Computed values

compound; space group; case; method; result
HfTiN2; Pmmn; -1% biaxial strain in the (001) plane; PET-MAD-S 1.6 (machine-learned potential); "energy relative to the unstrained cell 3.287 meV/atom; mean in-plane stress, positive in tension -5.006 GPa"
spinel Lu2CdSe4; -; +0.5% biaxial strain in the (110) plane; PET-OMat-S (machine-learned potential); "energy relative to the unstrained cell 0.384 meV/atom; mean in-plane stress, positive in tension 0.436 GPa"
orthorhombic Ta2O5 (tantala); Pmmn, no. 59; +2% biaxial strain in the (100) plane, other dimensions held; DFT-PBEsol; "energy relative to the unstrained cell 15.21 meV/atom; mean in-plane stress, positive in tension 8.572 GPa"
hexagonal AuCdSn2; P-6m2, no. 187; -1.2% uniaxial strain along [11-20]; SevenNet-l3i5 (machine-learned potential); "energy relative to the unstrained cell 0.180 meV/atom; uniaxial stress, positive in tension -0.189 GPa"
monoclinic Ag2In2SeTe3; C2, no. 5; +2.4% biaxial strain in the (001) plane; PET-MAD-S 1.6+D3(BJ) (machine-learned potential); "energy relative to the unstrained cell 5.174 meV/atom; mean in-plane stress, positive in tension 1.104 GPa"
orthorhombic HgZn3Te4; Amm2, no. 38; -2% uniaxial strain along [010]; Stillinger-Weber (force field); "energy relative to the unstrained cell 2.071 meV/atom; uniaxial stress, positive in tension -1.116 GPa"
trigonal Cs3BiSbBr9; P3m1, no. 156; +1.2% uniaxial strain along [1-100]; PET-OMAD-S (machine-learned potential); "energy relative to the unstrained cell 0.225 meV/atom; uniaxial stress, positive in tension 0.154 GPa"
Ge2STe; Pm; -1.6% biaxial strain in the (001) plane; DFT-PBE; "energy relative to the unstrained cell 4.301 meV/atom; mean in-plane stress, positive in tension -1.525 GPa"
tetragonal LiFe2ZnAs2; P4mm, no. 99; -1% uniaxial strain along [001]; MACE-MPA-0 (machine-learned potential); "energy relative to the unstrained cell 0.522 meV/atom; uniaxial stress, positive in tension -1.170 GPa"
CuAu-ordered AlGaN2; P-4m2; +2% biaxial strain in the (001) plane, other dimensions held; DFT (LDA); "energy relative to the unstrained cell 11.75 meV/atom; mean in-plane stress, positive in tension 8.626 GPa"
ε-FeSi; P213; +2% biaxial strain in the (111) plane; TPSS; "energy relative to the unstrained cell 13.42 meV/atom; mean in-plane stress, positive in tension 9.775 GPa"
tetragonal VTaO4; I-4m2, no. 119; -3% biaxial strain in the (110) plane, other dimensions held; MACE-MPA-0 (machine-learned potential); "energy relative to the unstrained cell 22.99 meV/atom; mean in-plane stress, positive in tension -10.02 GPa"